Simulation summary

## tetragonal KNbO3(001) thin film (space group P4mm) with iridium (001) top and bottom electrodes shorted together, 17 cation planes thick, ending in KO, fcc Ir strained to fit the film, abrupt single-domain model
PBEsol on r2SCAN+rVV10 geometries results
remark: the same calculation in HSE06 missed its lab check; carriers spilled into the film in r2SCAN+rVV10, so barriers and fields reflect a pinned band edge, not the interface
electron Schottky barrier height with polarization pointing away from the interface: 0.35 eV
conduction-band offset from the electrode Fermi level (P toward the interface): -0.11 eV
p-type Schottky barrier with polarisation pointing away from the interface: 1.19 eV
depth of the valence-band maximum below the electrode Fermi level (P toward the interface): 1.66 eV

## 4H-SiC [P63mc], Ru migration by the interstitial mechanism, path: the lowest for long-range travel within one plane, charge +2
GGA-PBEsol results
remark: a rival form or path lies close; not checked against measurements
ΔP_min, lowest principal value of the transition-state elastic dipole tensor less the orientational average of the ground-state one (P > 0 for expansion): -1.6 eV
intermediate principal value of the saddle-point elastic dipole tensor relative to the orientation-averaged ground state (positive = expansive): 7.8 eV
largest eigenvalue of ΔPij = Pij(saddle) − ⟨Pij(ground state)⟩ averaged over orientations (positive for lattice expansion): 17.8 eV

## interstitial O in non-crystalline In2O3, site that forms a peroxide in charge state 0, with O–In bond lengths of 2.13 and 2.21 Å for one O and 2.18 and 2.28 Å for the other, EF at the CBM, referenced to ½O2
r²SCAN results
remark: a learned potential made the glass; not checked against measurements, and a related check on crystals missed; one site in one model
formation energy at charge 0: 0.51 eV
formation energy at charge -2: 0.11 eV

## Sc(MeCp)3 adsorbed on hydroxylated α-Al2O3(0001), with 15.3 bridging OH per nm², coverage 0.73 per nm², intact
RPBE-D3//r2SCAN+rVV10 results
remark: not checked against measurements; partly dissociated, with a bond stretched by over 18%
electronic adsorption energy ΔE_ads, exothermic negative: -1.07 eV

## polar orthorhombic (Pca21) ZrO2 with V on 12.5% of the cation sites and N on 6.25% of the anion sites, stress-free, one quasi-random Zr28V4O60N4 cell
r2SCAN+rVV10 results
remark: not checked against measurements; the polar phase is strongly distorted; a more distorted form of the stress-free polar phase is lower
mean optical dielectric constant: 5.40

## interstitial H in amorphous In-Zn oxide (In:Zn = 1:1), charge -1, as a hydroxyl whose O is bonded to Zn at 2.01 Å, In at 2.15 Å, In at 2.23 Å, with the next O 1.6 Å from H
r²SCAN results
remark: a learned potential made the glass; this method's wavenumbers just missed their lab check
harmonic O–H stretch wavenumber: 2998 cm-1
O-H bond length: 0.997 Å
net Bader charge of H: 0.61 e

## electron-impact cracking of GeCl3(OAc) gas to GeCl3⁺ + OAc + 2e⁻
PBE0-D3(BJ)//ωB97X-D3(BJ) results
remark: not checked against measurements
minimum energy thermochemically required for the reaction at 0 K: 12.03 eV

## B substituted at the Ru position in non-crystalline Ru50Ta50, arithmetic mean over sites
RPBE on r2SCAN geometries results
remark: not checked against measurements; a learned potential made the glass; only 2 sites gave a value
substitutional energy with respect to bulk boron and bulk ruthenium: 0.29 eV

## α-ThSi2-type lanthanum disilicide, r2SCAN lattice parameters and atomic positions
r2SCAN + spin-orbit coupling + Boltzmann transport with a constant relaxation time results
remark: the same calculation in r2SCAN missed its lab check on Hall coefficients for a constant mean free path
ordinary Hall coefficient R0 at 295 K in a weak field parallel to a (negative for electron-like carriers): -2.54 ×10⁻¹⁰ m³/C
low-field ordinary RH (295 K, H ∥ c): 0.995 ×10⁻¹⁰ m³/C
orientation-averaged normal Hall coefficient at 295 K (low field, negative for n-type conduction): -1.36 ×10⁻¹⁰ m³/C

## the gas-phase dissociation Htriaz → (CH3)2CHNNNH + iPr, parent molecule: 1,3-diisopropyltriazene
r2SCAN-D4//ωB97X-D3(BJ) results
remark: not checked against measurements
ΔE_diss(0 K): 2.76 eV

## unimolecular decomposition SiBr3I⁻ → I + SiBr3⁻ in vacuum
ωB97M-V//ωB97X-D3(BJ) results
remark: not checked against measurements
0 K dissociation energy: 1.18 eV

## Σ37 (43-70)[0001] symmetric tilt grain boundary in hcp Ru
r²SCAN results
remark: this method missed its lab check; may depend on the cell's size
grain boundary energy per unit area: 1.404 J m⁻²
excess volume per unit interface area: 0.12 Å